compound & symmetry & case & theory & remark & result \\
\hline
α-quartz SiO2 & P3221 & Ge on Si's site next to a vacancy of O, charge +1, spin 1/2, about C1 symmetry & PBEsol on HSE06 geometries & this charge is never the stable one & total net spin on germanium atoms 0.60 electrons; total net spin on oxygen atoms 0.37 electrons; total net spin on silicon atoms 0.02 electrons \\
zinc blende Si$_{0.5}$Ge$_{0.5}$ & - & $\mathrm{V_{Si}}$ defect, ordered alloy, q = -1, S = 3/2, near-T$_d$ & PBEsol on HSE06 geometries & - & total net spin on germanium atoms 1.82 electrons; total net spin on silicon atoms 1.18 electrons \\
ordered Hf$_{0.5}$Zr$_{0.5}$O$_2$ & Pc & $\mathrm{Ge_{Hf}}$ defect, polar orthorhombic phase, alternating Hf/Zr (001) layers, charge state -1, S = 1/2, approximately C1 symmetry & DD-PBE0 on HSE06 geometries & this charge is never the stable one & total net spin on germanium atoms 0.46 electrons; total net spin on hafnium atoms 0.02 electrons; total net spin on oxygen atoms 0.48 electrons; total net spin on zirconium atoms 0.04 electrons \\
diamond-cubic germanium & - & $\mathrm{N_{Ge}}$ defect, q = 0, S = 1/2, nearly C_3v, lattice parameters fixed at experimental values & r2SCAN on HSE06 geometries & probably depends on the cell's size; sensitive to the k-mesh & total net spin on germanium atoms 0.92 electrons; total net spin on nitrogen atoms 0.08 electrons \\